First-principles data

Task: estimate the PET-OMAD-S (machine-learned potential) result for BaCaBeN2 (Cmcm) (remark: doubtful: the cell and its end members may not have kept one structure).
Answer: energy relative to the composition-weighted average of Ba₂BeN₂ and Ca₂BeN₂ in their I4/mmm forms 86.34 meV atom⁻¹